First-principles data

Task: estimate the MACE-MPA-0 (machine-learned potential) result for WMoO6 (P4/mmm, #123) (P = 16 GPa).
Answer: V/N 13.4 Å^3/atom

Q: What does DFT-PBE give for HfSi2C2Sn (Imm2, #44)?
A: The DOS near E_F (about ±0.2 eV) is 0.193 states/eV per atom.

Task: estimate the DFT-PBE result for HfZr2SiO8 (I-4).
Answer: calculated E_gap 4.09 eV

Task: estimate the DFT-PBE result for Dy2FeSn3 (P63/mmc, #194).
Answer: ΔH_f -0.32 eV per atom